First-principles data

compound	space group	case	theory	result
SnZrZn$_{12}$Ba$_{12}$S$_{28}$	I4/m, no. 87	(100) surface plane	r²SCAN	surface energy per unit area 0.61 J m⁻²
InLaSrSiO$_6$	R3, no. 146	-	r²SCAN	net magnetic moment μ 0.00 μB per atom
PdBa$_2$O$_2$Cl$_2$	I4/mmm, no. 139	-	r²SCAN+rVV10	density 5.64 g/cm3; energy relative to competing phases 26 meV atom⁻¹; cohesive energy (E$_{coh}$) 4.81 eV per atom; N(E$_F$) 0.36 per eV per atom
InCd$_8$Au$_2$La	I4$_1$/amd, no. 141	-	r²SCAN	mean atomic volume 21.9 Å³/atom